Computed values

Crystal; Case; Functional; Remark; Interlayer gap d between layers 1 and 2 from the bottom, measured between facing atomic planes [Å]; Interlayer gap d between layers 2 and 3 from the bottom, measured between facing atomic planes [Å]; Interlayer gap d between layers 3 and 4 from the bottom, measured between facing atomic planes [Å]
4 layers of GaSe stacked AbbA BccB CbbC BaaB (anion sites in capitals); sites lettered from the bottom, anions in capitals; optB86b-vdW; "not checked against measurements; sensitive to the choice of valence shells"; 3.207; 3.242; 3.206